a shorted capacitor of polar (Pca21) Hf0.5Zr0.5O2 (111) between Pt(111) electrodes, 6 cation planes thick, ordered alloy, fcc Pt strained to fit the film, abrupt single-domain model, polarization counted from cubic fluorite, with 1/2 O added for each outermost cation at its top interface, polarized toward the top interface, at the interface that the polarization points away from by r²SCAN+rVV10 (remark: not checked against measurements; an electrode reconstructed; the film became distorted at an interface) → area-normalised count of contacts from film zirconium to electrode platinum 8.8 per nm², shortest contact distance between film Zr and electrode Pt atoms 3.17 Å, ⟨d⟩ of Zr(film)–Pt(electrode) contacts 3.38 Å